DFT results

Q: What does r2SCAN with semicore states give for an O atom (bonded to 1 Ga and 2 Zn at 1.90 to 1.98 Å) in amorphous In-Ga-Zn oxide (In:Ga:Zn = 1:4:1) (defect-free, quenched sample 3) (remark: such values missed their lab check; a learned potential made the glass)?
A: The nuclear quadrupole coupling constant C_Q of ¹⁷O is 3.68 MHz.

Task: estimate the LAK on r2SCAN geometries result for an O atom (bonded to 2 In and 1 Ga; 3.94 Å from the defect) at an O vacancy (charge 0; the missing O was bonded to 4 In; nearest metals In at 1.7 Å, In at 1.9 Å, In at 2.3 Å, In at 2.4 Å and Ga at 3.5 Å) in In-Ga-O in the amorphous phase (In:Ga at. ratio 2:1) (remark: such values missed their lab check; a learned potential made the glass; it may ionize in a larger cell).
Answer: nuclear quadrupole coupling constant C_Q of ¹⁷O 4.54 MHz

Q: What does r2SCAN give for an O atom (bonded to 3 Ga; 3.92 Å from the defect) at an O vacancy holding one H (charge -1; as H on metal; the missing O was bonded to 3 Ga and 1 Zn; nearest metals Ga at 1.6 Å, Ga at 1.7 Å, Ga at 2.3 Å, Zn at 2.6 Å and Ga at 3.4 Å) in Ga-Zn-O in the amorphous phase (Ga:Zn at. ratio 5:1) (remark: such values missed their lab check; a learned potential made the glass; metals trap two of the electrons)?
A: The nuclear quadrupole coupling constant C_Q of ¹⁷O is 5.01 MHz and the EFG tensor asymmetry is 0.29.

Q: What does r2SCAN give for an O atom (bonded to 2 In and 1 Ga; 2.86 Å from the defect) at an O vacancy holding one H (charge -1; as H on metal; the missing O was bonded to 3 In; nearest metals In at 1.9 Å, In at 2.0 Å, In at 2.4 Å, In at 3.0 Å and Ga at 3.5 Å) in amorphous In-Ga-Zn oxide (In:Ga:Zn = 3:2:1) (remark: such values missed their lab check; a learned potential made the glass; metals trap two of the electrons, and in HSE06 such forms are almost never as stable as charge +1)?
A: The nuclear quadrupole coupling constant C_Q of ¹⁷O is 3.38 MHz and the EFG tensor asymmetry is 0.71.

Q: What does r2SCAN give for an O atom (bonded to 1 In and 2 Ga; 3.52 Å from the defect) at interstitial H (charge +1; as a hydroxyl; nearest metals Ga at 2.3 Å, Ga at 2.5 Å, In at 2.8 Å, Ga at 2.8 Å and In at 3.3 Å) in In-Ga-O in the amorphous phase (In:Ga at. ratio 1:5) (remark: such values missed their lab check; a learned potential made the glass; includes a lasting rearrangement of the glass)?
A: The nuclear quadrupole coupling constant C_Q of ¹⁷O is 4.22 MHz and the EFG tensor asymmetry is 0.28.